PBEsol on r2SCAN geometries run on α-quartz SiO2(0001) with 9.7 geminal silanols per nm² after 6.3 OH per nm² were exchanged for Cl, one impact of a neutral 25 eV Ar atom, incident along the normal, aimed at a point 0.1 Å from the highest Si atom, on a line that passes 1.97 Å from Cl 2.7 Å above the top and 1.32 Å from H 1.7 Å above the top, slab at 0 K, at the moment of the greatest force on the projectile (remark: not checked against measurements; one trajectory, not a mean) finished: potential energy (relative to the slab at rest and the projectile far away) = 10.80 eV